{"compound": "zircon-type HfSiO4", "system": "diffusion of interstitial Sn, charge state 0", "method": "HSE06", "remark": "The lowest form's or the saddle's largest moves, in the smaller cell and then in HSE06, add up to over 0.8 Å, so HSE06's value is less sure", "migration energy barrier along the [0 0 1] direction [eV]": 0.33}